Simulation summary

With ωB97M-V//ωB97X-D3(BJ), we obtain for gaseous Ru(acac)3⁺ (cation of: tris(acetylacetonato)ruthenium) a GS spin multiplicity of 3.
With rev-vdW-DF2, we obtain for surface-bound Al(CH3)I on aluminum-terminated θ-CuAl2(001) a shortest bond from adsorbate Al to surface Al of 2.60 Å, a d_min(I–Al), adsorbate I to surface Al of 2.80 Å, a d(Al–C) in the adsorbate of 1.97 Å, a d(C–H) in the adsorbate of 1.10 Å and a d(Al–I) in the adsorbate of 2.72 Å.
With ωB97M-V//PBE0-D3(BJ), we obtain for the gas-phase reaction HfCpH3 → HfCpH2 + H (remark: not checked against measurements) a reaction enthalpy for bond cleavage at 298 K of 333.7 kJ mol⁻¹, a reaction free energy at 298 K and 1 bar of 292 kJ mol⁻¹, a reaction free energy at 500 K and 1 bar of 263 kJ mol⁻¹ and a reaction free energy at 700 K and 1 bar of 233 kJ mol⁻¹.
With rev-vdW-DF2//r2SCAN+rVV10, we obtain for the reaction SiH4(g) + H* → SiH3* + H2(g) (exchange with a surface group; the molecule's Si atom gives one of its own H atoms to the leaving group, and takes the surface's) at a surface Si atom on H-terminated Si0.75Ge0.25(001)-(2×1) at the in-plane lattice parameter of Si (−1.0% strain) (cell cross-section 2.36 nm² parallel to the surface) (remark: not checked against measurements; one random arrangement of the alloy) an activation energy from the adsorbed state of 2.24 eV, an ETS relative to separated reactants of 2.05 eV, a reverse activation energy from the adsorbed products of 2.29 eV and an overall kinetic barrier for reaction and desorption (largest cumulative climb between any state and a later one) of 2.24 eV.
Calculations on the gas-phase reaction [MnCl2]2 → 2 MnCl2 with r2SCAN-D4//PBE0-D3(BJ) (remark: not checked against measurements; a ground state's spin is unsure) yield a dissociation enthalpy ΔH at 298 K of 140.6 kJ mol⁻¹.
With DFT (PBEsol), we obtain for the band of the Si-N stretch of NH2 bonded to Si (mixed with the motion of the slab's own bonds; one mode per cell) at the reacting site after the step NH3(g) → NH2* + H* (at two bonded surface atoms (bare Si and bare Si)) on otherwise H-terminated Si(110) (cell covering 1.3 square nanometres) (remark: the product may have lower forms) a mean bond length ⟨r⟩ of the stretching bonds of 1.738 Å.
With DFT (r2SCAN), we obtain for an O vacancy occupied by a single H atom in amorphous In-Sn-Zn-O (In:Sn:Zn = 3:1:2) (remark: a learned potential made the glass; not checked against measurements; in r2SCAN it would probably ionise first at some sites) a SD over sites of the lowest one-hop barrier from H on a metal to a hydroxyl, charge state +1 of 0.55 eV and a standard deviation among sites of the lowest barrier to a single H jump between cations, q = +1 of 0.73 eV.
Calculations on the Al-terminated RuAl(100) surface with one Al atom at 5.8 Å depth replaced by P with rev-vdW-DF2 yield a perpendicular height of phosphorus measured from the outermost atoms of the clean surface of -5.80 Å, a P offset from the lattice site of 0.01 Å, a distance from the phosphorus atom to its nearest ruthenium neighbor of 2.49 Å, a distance from the phosphorus atom to its nearest aluminum neighbor of 2.98 Å, a q_Bader(P) of -0.17 e and a maximum host-atom displacement of 0.10 Å.
Calculations on gaseous SiHFCl (name: chlorofluorosilyl radical) with r2SCAN-D4//ωB97X-D3(BJ) (remark: not checked against measurements) yield a vertical IE of 9.32 eV, an E(neutral) − E(anion) with both at the neutral equilibrium geometry of 1.06 eV and a vertical detachment energy of the anion of 2.51 eV.
With hybrid DFT (HSE06), we obtain for an indium vacancy adjacent to aluminum incorporated on the zinc sublattice in InGaZnO4 (P2/m, monoclinic) (Ga and Zn ordered in rows, charge -1, spin 1/2, on the In site with 6 O at a mean 2.19 Å, about Cs symmetry, nucleus: In with 6 O at 2.11 to 2.29 Å, 3.97 Å from the atom with the most spin, mean of 2 alike) (remark: the isotropic part lacks core polarization) an A(¹¹⁵In) principal value (smallest in magnitude) of -2.41 MHz, a principal ¹¹⁵In hyperfine coupling constant of intermediate magnitude of -3.12 MHz and a ¹¹⁵In HFC tensor principal value of greatest magnitude of -3.19 MHz.
Calculations on the formation of Mo(N(CH3)2)* and O* from MoO(N(CH3)2)* on the (321) surface of molybdenum with harmonic transition-state theory on rev-vdW-DF2 (remark: this method missed its lab check on barriers) yield a 200 °C forward rate constant, log10(k/s⁻¹) of 6.6, a 300 °C forward rate constant, log10(k/s⁻¹) of 7.7, a 400 °C forward rate constant, log10(k/s⁻¹) of 8.5 and a log10 of the reverse reaction rate per site in s⁻¹ at unit coverages and 300 °C of 7.9.
Calculations on the gas-phase dissociation SeMe(SiH3) → SeMe + SiH3 with r2SCAN-D4//ωB97X-D3(BJ) (remark: not checked against measurements) yield a 0 K bond dissociation energy of 2.99 eV.